First-principles data

We ran harmonic transition-state theory on RPBE//rev-vdW-DF2 on the reaction Rh(CH2CHCHCH2)(Cp)* → Rh(Cp)* + CH2CHCHCH2* on Rh(211) precovered with 1.7 (Cp) per nm² (1.78 nm² cell) (remark: the layer rearranges into a higher form than its reference, and a lower one may exist; the search may have missed a lower arrangement of the layer; may be too fast, as any rise to the separated fragments isn't counted; the reactant is unbound in this method, so this means little) and found that its log10 of the forward rate constant in s⁻¹ at 200 °C is 8.7, its log10 of the forward rate constant in s⁻¹ at 300 °C is 9.4 and its log10 of the forward rate constant in s⁻¹ at 400 °C is 10.0.
We ran harmonic transition-state theory on optB88-vdW//rev-vdW-DF2 on Si₂H₆* → SiH₃SiH₂* + H* on acac-precovered Ir(211) (1.6 acac/nm²) (1.82 nm² cell, acac: acetylacetonate) (remark: the same calculation in rev-vdW-DF2 missed its lab check on clean surfaces' barriers; it may split as it lands; the layer has a lower arrangement that the search missed; the search may have missed a lower arrangement of the layer; the saddle is mainly another motion than the bond's breaking; may be too fast, as any rise to the separated fragments isn't counted; a reactant or product has no intact minimum) and found that its log10 of the forward rate constant in s⁻¹ at 200 °C is 11.9, its log10 of the forward rate constant in s⁻¹ at 300 °C is 12.0 and its log10 of the forward rate constant in s⁻¹ at 400 °C is 12.0.